Computed values

Formula & Symmetry & Functional & Energy of formation [eV/atom] \\
\hline
Al$_{5}$PdY & #123 & r2SCAN+D3(BJ)-ATM & -0.55 \\
Bi$_{2}$Cd$_{6}$Ti$_{15}$As & #69 & DFT (PBEsol) & -0.16 \\
Ge3SiC2 & Imm2 & PET-OMAD-S (machine-learned potential) & 0.84 \\
Au$_{4}$CaSb$_{2}$ & #166 & DFT (PBEsol) & -0.29 \\